Simulation summary

(110) SnPtSe4 surface (space group Imma), film thickness 8.2 Å | GGA-PBE | average nearest-neighbor distance ⟨dNN⟩ 2.520 Å | film thickness measured between the outermost atomic centers 6.158 Å | closest atom–atom distance 2.441 Å
As2Se3 (space group P2_1/c), isolated sheet, 1 ML | PBE+D3(BJ) | average nearest-neighbor distance ⟨dNN⟩ 2.416 Å | z_max − z_min of the atomic positions 2.962 Å | a-axis length 4.193 Å | unit-cell parameter b 12.06 Å
(0001) LiZn3 surface (space group P6_3/mmc), film thickness 8.7 Å | GGA-PBE | average nearest-neighbor distance ⟨dNN⟩ 2.727 Å | film thickness measured between the outermost atomic centers 7.130 Å | closest atom–atom distance 2.713 Å
(110) CoNiAl2 surface (space group Pmm2), film thickness 8.7 Å | GGA-PBE | average nearest-neighbor distance ⟨dNN⟩ 2.424 Å | film thickness measured between the outermost atomic centers 6.840 Å | closest atom–atom distance 2.380 Å
(110) IrCo2Ni surface (space group Pmmm), film thickness 8.4 Å | GGA-PBE (remark: not the ground state) | average nearest-neighbor distance ⟨dNN⟩ 2.493 Å | film thickness measured between the outermost atomic centers 6.338 Å | closest atom–atom distance 2.460 Å
1T-SnSe2 (space group P-3m1), isolated sheet, 2L | PBE+D3(BJ) | average nearest-neighbor distance ⟨dNN⟩ 2.729 Å | z_max − z_min of the atomic positions 9.191 Å | mean layer spacing 5.999 Å
(010) Mn2PAs surface (space group Pmc2_1), film thickness 17.7 Å | GGA-PBEsol | average nearest-neighbor distance ⟨dNN⟩ 2.277 Å | film thickness measured between the outermost atomic centers 16.54 Å | closest atom–atom distance 2.183 Å
(110) NiSi2 surface (space group Fm-3m), film thickness 3.8 Å | GGA-PBEsol | average nearest-neighbor distance ⟨dNN⟩ 2.291 Å | film thickness measured between the outermost atomic centers 2.013 Å | closest atom–atom distance 2.291 Å
(010) HfZrO4 surface (space group Cmmm), film thickness 13.8 Å | GGA-PBE | average nearest-neighbor distance ⟨dNN⟩ 2.026 Å | film thickness measured between the outermost atomic centers 13.23 Å | closest atom–atom distance 1.965 Å
alpha-GeSe (space group Pnma), sheet, 2 layers | rev-vdW-DF2 | average nearest-neighbor distance ⟨dNN⟩ 2.553 Å | z_max − z_min of the atomic positions 8.119 Å | mean layer spacing 5.545 Å
BP (space group Fmm2), isolated sheet, 2L | rev-vdW-DF2 | average nearest-neighbor distance ⟨dNN⟩ 1.854 Å | z_max − z_min of the atomic positions 3.699 Å | mean layer spacing 3.699 Å
Pb4SnSe4Te (space group R3m), (11-20) surface, 4.3 Å film | GGA-PBEsol | average nearest-neighbor distance ⟨dNN⟩ 2.808 Å | film thickness measured between the outermost atomic centers 2.332 Å | closest atom–atom distance 2.714 Å